First-principles data

| crystal | case | functional | remark | result |
|---|---|---|---|---|
| the reaction CH3C* → CH3* + C* on Ru(10-11) | - | harmonic transition-state theory on r2SCAN+rVV10//rev-vdW-DF2 | the same calculation in rev-vdW-DF2 missed its lab check on barriers | log10 of the forward rate constant in s⁻¹ (200 °C) -0.6; log10 of the forward rate constant in s⁻¹ (300 °C) 1.8; log10 of the forward rate constant in s⁻¹ (400 °C) 3.5; log10 of the backward rate constant in s⁻¹ (300 °C, per site at unit coverages) -1.2 |
| elementary step CH₃N(CH₂)CH₃* + O* → CH₃N(CH₂)CH₂* + OH* on Mo(110) | - | harmonic transition-state theory on RPBE//rev-vdW-DF2 | - | log10 of the forward rate constant in s⁻¹ (200 °C, per site at unit coverages) -1.7; log10 of the forward rate constant in s⁻¹ (300 °C, per site at unit coverages) 0.8; log10 of the forward rate constant in s⁻¹ (400 °C, per site at unit coverages) 2.5; log10 of the backward rate constant in s⁻¹ (300 °C, per site at unit coverages) 7.2 |
| Mo(NH₃)(CO)₂* decomposition to Mo(NH₂)(CO)₂* + H* over Mo/N-terminated β-Mo₂N(001) | - | harmonic transition-state theory on rev-vdW-DF2 | this method missed its lab check on barriers; the surface itself rearranges | log10 of the forward rate constant in s⁻¹ (200 °C) 1.1; log10 of the forward rate constant in s⁻¹ (300 °C) 2.8; log10 of the forward rate constant in s⁻¹ (400 °C) 4.1; log10 of the backward rate constant in s⁻¹ (300 °C, per site at unit coverages) -2.7 |
| bond-breaking step that turns adsorbed NCH₂CHN into adsorbed NCHCHN plus hydrogen adatom on Al/Ni-terminated NiAl(110) | - | harmonic transition-state theory on RPBE//rev-vdW-DF2 | - | log10 of the forward rate constant in s⁻¹ (200 °C) 3.7; log10 of the forward rate constant in s⁻¹ (300 °C) 5.4; log10 of the forward rate constant in s⁻¹ (400 °C) 6.5; log10 of the backward rate constant in s⁻¹ (300 °C, per site at unit coverages) 2.8 |
| CH₃C(O)₂CHC(CH₃)O* → acac* + O* on the Ir(211) surface | acac: acetylacetonate | harmonic transition-state theory on RPBE//rev-vdW-DF2 | - | log10 of the forward rate constant in s⁻¹ (200 °C) 10.1; log10 of the forward rate constant in s⁻¹ (300 °C) 10.7; log10 of the forward rate constant in s⁻¹ (400 °C) 11.2; log10 of the backward rate constant in s⁻¹ (300 °C, per site at unit coverages) -3.0 |
| the reaction SiHCl3* → SiCl3* + H* on Si-terminated CoSi2(111) precovered with 9.0 Cl per nm² | 1.12 nm² cell | harmonic transition-state theory on r2SCAN+rVV10//rev-vdW-DF2 | the same calculation in rev-vdW-DF2 missed its lab check on clean surfaces' barriers; the surface itself rearranges; the barrier may be too high, as the path starts above the reactants' lowest state; the layer rearranges into a higher form than its reference, and a lower one may exist; may include a further rebuilding of the surface; may be too fast, as any rise to the separated fragments isn't counted | log10 of the forward rate constant in s⁻¹ (200 °C) -18.9; log10 of the forward rate constant in s⁻¹ (300 °C) -13.6; log10 of the forward rate constant in s⁻¹ (400 °C) -9.9 |
| NiF₂(ads) → NiF(ads) + F(ads) on Ni-terminated δ-Ni₂Si(100) (axes b < a < c) | - | harmonic transition-state theory on rev-vdW-DF2 | this method missed its lab check on barriers; a pose with a barely broken bond is lower; no saddle, as the path falls straight to the products | log10 of the forward rate constant in s⁻¹ (200 °C) 12.3; log10 of the forward rate constant in s⁻¹ (300 °C) 12.3; log10 of the forward rate constant in s⁻¹ (400 °C) 12.3 |
| reaction Mo(Cp)* + H* → Mo* + CpH* on Mo/Si-terminated tetragonal MoSi2(110) | - | harmonic transition-state theory on rev-vdW-DF2 | this method missed its lab check on barriers; the saddle has no imaginary mode on a rigid slab; the saddle is only one stage's, and another may be higher; DFT didn't follow the whole path | log10 of the forward rate constant in s⁻¹ (200 °C, per site at unit coverages) -12.1; log10 of the forward rate constant in s⁻¹ (300 °C, per site at unit coverages) -8.0; log10 of the forward rate constant in s⁻¹ (400 °C, per site at unit coverages) -5.0; log10 of the backward rate constant in s⁻¹ (300 °C, per site at unit coverages) 6.7 |
| dissociation of adsorbed SiHF₃ into adsorbed SiHF₂ and F on Rh(111) | - | harmonic transition-state theory on optB88-vdW//rev-vdW-DF2 | the same calculation in rev-vdW-DF2 missed its lab check on barriers; it probably has a faster way to split; DFT didn't follow the whole path | log10 of the forward rate constant in s⁻¹ (200 °C) 2.8; log10 of the forward rate constant in s⁻¹ (300 °C) 4.4; log10 of the forward rate constant in s⁻¹ (400 °C) 5.5; log10 of the backward rate constant in s⁻¹ (300 °C, per site at unit coverages) 10.9; log10 of the reaction probability per collision from the gas (300 °C) -8.3 |
| the reaction Al(N(CH3)2)(C2H5)* → Al(N(CH3)2)* + C2H5* on Al/Sc-terminated Al3Sc(111) | - | harmonic transition-state theory on optB88-vdW//rev-vdW-DF2 | the same calculation in rev-vdW-DF2 missed its lab check on barriers | log10 of the forward rate constant in s⁻¹ (200 °C) -0.8; log10 of the forward rate constant in s⁻¹ (300 °C) 1.6; log10 of the forward rate constant in s⁻¹ (400 °C) 3.4; log10 of the backward rate constant in s⁻¹ (300 °C, per site at unit coverages) 6.6 |
| CH₃C(CH₃)CH₃_ads → CH₃C(CH₂)CH₃_ads + H_ads on silicon-terminated tetragonal WSi₂(112) | - | harmonic transition-state theory on optB88-vdW//rev-vdW-DF2 | the same calculation in rev-vdW-DF2 missed its lab check on barriers | log10 of the forward rate constant in s⁻¹ (200 °C) -6.1; log10 of the forward rate constant in s⁻¹ (300 °C) -2.9; log10 of the forward rate constant in s⁻¹ (400 °C) -0.6; log10 of the backward rate constant in s⁻¹ (300 °C, per site at unit coverages) -0.6 |
| the reaction AlH2(dmap)* → AlH2* + dmap* on Al-terminated θ-CuAl2(001) | dmap: 1-dimethylamino-2-propoxide | harmonic transition-state theory on rev-vdW-DF2 | this method missed its lab check on barriers; DFT didn't follow the whole path | log10 of the forward rate constant in s⁻¹ (200 °C) -0.1; log10 of the forward rate constant in s⁻¹ (300 °C) 2.3; log10 of the forward rate constant in s⁻¹ (400 °C) 4.0; log10 of the backward rate constant in s⁻¹ (300 °C, per site at unit coverages) 4.2; log10 of the reaction probability per collision from the gas (300 °C) 0.0 |